DFT results

* initially bare Al(111), then modified (added Cl: 14.5 per nm²), recoil ejection of AlCl from the surface, kick along the outward normal to the group fragment of 1 Al and 1 Cl as a whole with ligands that it shared with its neighbours, which has 8 Al-Al and 1 Cl-Al bonds to the surface and whose Al lies 5.68 Å below the highest atom, 0.83 nm² cell at 0 K, one trajectory after a recoil of 11.31 eV: r²SCAN molecular dynamics gain in potential energy (at 377.68 fs) 6.23 eV, gain in potential energy (at 420.14 fs) 5.68 eV, gain in potential energy (at 470.41 fs) 5.65 eV
* Al7BN8 (#8), point defect Gd_B, ordered alloy: DD-RSH-CAM (remark: this charge state isn't settled) distance from the Gd atom to its nearest neighbour, N (charge +1) 2.21 Å, displacement of the Gd atom from the lattice site (charge +1) 0.13 Å, distance from the Gd atom to its nearest neighbour, N (charge 0) 2.23 Å, displacement of the Gd atom from the lattice site (charge 0) 0.16 Å, distance from the Gd atom to its nearest neighbour, N (charge -2) 2.21 Å, displacement of the Gd atom from the lattice site (charge -2) 0.14 Å
* amorphous GeSe, reaction Ge-Ge + HF → Ge-F + H-Ge of one molecule with one Ge-Ge bond, at one 2.5 Å bond picked as typical, with the attacked Ge bonded to 2 Se and 2 Ge, and the leaving Ge to 2 Se and 2 Ge at angles of 92°, 99° and 144° to the bond, at the transition state: r²SCAN+rVV10 (remark: a learned potential made the glass) imaginary wavenumber with the rest of the glass held still 205 cm-1, distance from the attacked Ge to the leaving Ge 3.52 Å, distance from the attacked Ge to the molecule's F 2.16 Å, distance from the molecule's F to the transferred H 1.12 Å, distance from the leaving Ge to the transferred H 1.77 Å
* an O vacancy near the interface of amorphous Al2O3 on ZnO(11-20), 3.8 Å into the ZnO from interface 1, total charge +2, reaction: H in the O vacancy + H on a nearby anion → the vacancy + H2: r²SCAN (remark: one path at one site in one model; not checked against measurements) forward barrier 2.09 eV, reverse barrier 0.54 eV, reaction energy (final less initial state) 1.55 eV
* wurtzite beryllium oxide, point defect K_i: DD-RSH-CAM (remark: a lower state may be missing; the carriers may be the host's own; the guest may have taken a host atom's site; this method missed its lab check on levels) zero phonon line (hole capture at charge 0) 8.36 eV, relaxation energy (hole capture at charge 0) 2.31 eV, mean phonon energy (hole capture at charge 0) 103 meV, lower bound on the Huang Rhys factor (hole capture at charge 0) 22.4, classical barrier to nonradiative capture (hole capture at charge 0) 3.97 eV, emission peak if radiative (hole capture at charge 0) 6.05 eV
* β-Si3N4(0001) carrying 6.0 NH2 and 6.0 NH per nm² and 2.7 nm⁻² of added HCl, one impact of a neutral 25 eV Ar atom, incident along the normal, aimed at a point 0.1 Å from the highest Si atom, on a line that passes 1.66 Å from H 4.3 Å above the top and 1.73 Å from N 3.3 Å above the top, slab at 0 K, at the moment of the greatest force on the projectile: PBEsol on r²SCAN geometries (remark: not checked against measurements; one trajectory, not a mean) potential energy (relative to the slab at rest and the projectile far away) 7.72 eV
* silicon (001) (clean, 2x1 reconstruction), band of the antisymmetric Ge-H stretch of GeH2 bonded to two Ge (one mode per cell) at the reacting site after the step Ge2H6(g) → Ge2H5* + H* (at neighbouring atoms of two dimers in one row (bare Si and bare Ge)), 2.4 nm² supercell: r²SCAN+rVV10 (remark: not checked against measurements; the product may have lower forms) infrared intensity (per cell, field normal to the surface) 3.4 km/mol
* β-gallium oxide (#12), Ti_Ga–Vac_Ga, energetically preferred configuration in each charge state: r²SCAN (remark: the spin is unsure; the supercell may bias an open shell's anisotropy; not checked against measurements) slope of the formation energy with tensile biaxial strain in the (001) plane (charge +1, Fermi level at the valence band top) 72 meV/%, slope of the formation energy with tensile strain under uniaxial stress along [100] (charge +1, Fermi level at the valence band top) -19 meV/%